First-principles data

Calculations on InN (P63mc) with Ge on 6.25% of the In sites (2.0×10²¹ cm⁻³) (periodic array of neutral dopants, at the undoped r2SCAN lattice, no spin-orbit coupling) with TASK on r2SCAN geometries (remark: not checked against measurements) yield a Fermi level above the conduction band edge (undoped host with as many electrons in rigid bands) of 2.061 eV and a density of states at the Fermi level (undoped host with as many electrons in rigid bands) of 2.7e+21 per eV per cm³.

Calculations on ferroelectric orthorhombic (Pca2_1) Hf₀.₅Zr₀.₅O₂(111) sandwiched between short-circuited Rh(111) electrodes (6 cation planes thick, ordered alloy, fcc Rh strained to fit the film, abrupt single-domain model, polarization counted from cubic fluorite, with 1 O removed for each outermost cation at its top interface, polarized away from the top interface) with LDA on r2SCAN+rVV10 geometries (remark: not checked against measurements; includes any change in the interface's reconstruction) yield an energy change from the stoichiometric interface (relative to O2 at 0 K, uncorrected) of 3.79 eV per O removed.